{"formula": "Y3RuAl3Sn2", "sg": "P-62m", "case": "(10-10) surface, 12.4 Å film", "xc": "PET-MAD-S 1.6 (machine-learned potential)", "γ_surf [J/m²]": 1.24}
{"formula": "AgCu8", "sg": "No. 148", "case": "(10-11) facet, film 15.1 angstroms in thickness", "xc": "EAM (force field)", "γ_surf [J/m²]": 1.50}